Formula; Symmetry; Method; ΔE_f [eV per atom]
Pb2ZnSnSe4; P2/m; HSE06; -0.5
CaTlI3; P21/m; r²SCAN+rVV10+SOC; -1.6
WV3S6Te2; P3m1; r²SCAN+rVV10; -0.8
shirokshinite (K0.5Na0.5MgSi2O5F); -; r²SCAN+rVV10; -3.1